With DFT (PBEsol), we obtain for Ir3Pt (Pm-3m) a compression modulus of 361 GPa.
Calculations on rhombohedral ordered Ge0.25Si0.75 (R3m) (+3% biaxial (0001) strain at constant perpendicular cell length) with r2SCAN+rVV10 yield a strain energy per atom of 25.87 meV atom⁻¹ and an average in-plane stress (σ_xx + σ_yy)/2 (tensile > 0) of 6.291 GPa.
Calculations on monoclinic PtHfSe4 (C2/m) (-2.4% biaxial (100) strain at constant perpendicular cell length) with r2SCAN+D3(BJ) yield an average nearest-neighbor distance ⟨d_NN⟩ of 2.553 Å, a distance from platinum to the closest atom in its first coordination shell of 2.529 Å and a distance from platinum to the furthest atom in its first coordination sphere of 2.550 Å.
Calculations on tetragonal ordered Hg0.75Zn0.25 (I4/mmm) with DFT (PBE) (remark: doubtful: it includes the strain energy of another functional's geometry) yield a formation energy from the elements of 0.15 eV per atom.